Simulation summary

scandium hafnium silicide ScHf2Si2 (P4/mbm, #127); DFT-r2SCAN; first-neighbor distance r(Si–Si): 2.46 Å; minimum Hf–Si interatomic distance: 2.75 Å; minimum Sc–Si interatomic distance: 2.78 Å
potassium uranium molybdenum oxide K4U3MoO12 (I4/mmm, #139); r2SCAN+U shifted to the HSE06 gap; RI at 589 nm (polarization ⊥ c): 2.63; index of refraction along c at a wavelength of 589 nm: 2.36
Ca3Ga4Al7 (C2/m); DFT-r2SCAN; formation energy per atom: -0.34 eV per atom
calcium lanthanum germanide Ca2LaGe4 (Immm, #71); DFT-r2SCAN; mean interband ε″ (800–2500 nm): 21
Y5Si3H (P63/mcm); DFT-r2SCAN; density of states at the Fermi energy: 0.47 per eV per atom
SrV2(PO4)2·2H2O (C2/m, #12); r2SCAN+U shifted to the HSE06 gap; E_onset (direct absorption, α = 1/μm): 4.88 eV; calculated absorption onset relative to the band gap: 0.92 eV; E_onset (direct absorption, α = 10/μm): 5.40 eV; absorption coefficient at 589 nm from direct transitions: 0.00 per μm; ideal solar cell efficiency for a 0.5 μm thick absorber with direct absorption only: 0.0 %
Au(NO2)(NO3)4 (P2_1/c, #14); r2SCAN+rVV10; calculated direct band gap with SOC: 2.41 eV
Mg2HgSe3 (Cc); r2SCAN+rVV10; effective mass of holes at 10° to the ab-plane normal: 0.51 m0; hole effective mass at 10 degrees from the crystallographic a direction: 1.7 m0; hole effective mass along [010]: 4.0 m0